{"compound": "orthorhombic HgCu2SiS4", "space_group": "Pmn2_1, #31", "system": "substitutional As on the Si site (As_Si), 1 in every 4 substituted", "method": "MACE-MPA-0 (machine-learned potential)", "substitutional energy [eV]": 2.13}
{"compound": "rhombohedral W2NbTaC3", "space_group": "R3m, #160", "system": "neutral W-on-Nb antisite (W_Nb), 28-atom supercell", "method": "r2SCAN", "electronic DOS in a window of about ±0.4 eV centered on the Fermi energy [states/eV per atom]": 0.441}